Computed values

- BaCaLa2O2F6 (space group #160): r2SCAN, at 300 K with vibrations equilibrium volume at room temperature (r2SCAN + phonons) 16.51 Å³ per atom
- beryllium gallium oxide BeGa2O4 (space group #62): r2SCAN, at 300 K with vibrations equilibrium volume at room temperature (r2SCAN + phonons) 9.12 Å³ per atom